Calculated properties

Crystal & Symmetry & System & Theory & Remark & Result \\
\hline
monoclinic HfO$_2$ & P2$_1$/c, monoclinic & C on the O site complexed with interstitial H (C$_\text{O}$–H$_\text{i}$), on the O site with 3 Hf neighbours at a mean 2.08 Å, net spin 0 μB at charge +3 and 1 μB at charge +2, in a metastable form at charge +3 & DFT (r2SCAN) & it has rearranged away from the named sites; one charge is never the lowest (negative U); one vibration describes it poorly; from an extrapolated curve; such values missed their lab check & dimensionless Huang–Rhys coupling constant S for the defect relaxing in charge state +2 from its charge +3 geometry 94 \\
low quartz (SiO$_2$) & - & Si vacancy defect (VSi), net spin 1 μB at charge -3 and 0 μB at charge -4, in a metastable form at charge -4 & DD-r²SCAN & an unsure charge correction; one vibration describes it poorly; such values missed their lab check & dimensionless Huang–Rhys coupling constant S for the defect relaxing in charge state -3 from its charge -4 geometry 61; effective harmonic phonon energy of the q = -3 potential energy curve in the -3/-4 configuration coordinate diagram 19 meV; dimensionless Huang–Rhys coupling constant S for the defect relaxing in charge state -4 from its charge -3 geometry 52; effective harmonic phonon energy of the q = -4 potential energy curve in the -3/-4 configuration coordinate diagram 36 meV; photoluminescence linewidth at 0 K for recombination of a conduction-band electron with the defect in charge state -3 0.51 eV \\